Calculated properties

Calculations on a single Ag adatom on Co(0001) under 3% of biaxial tension with RPBE yield a shortest distance to an Co atom at the transition state of the lowest-barrier hop of 2.60 Å, a height above the topmost atom of the clean surface at the saddle point of the lowest-barrier hop of 2.21 Å, a Bader charge at the transition state of the lowest-barrier hop of -0.04 e and a magnitude of the adatom's Hirshfeld spin moment at the transition state of the lowest-barrier hop of 0.01 μ_B.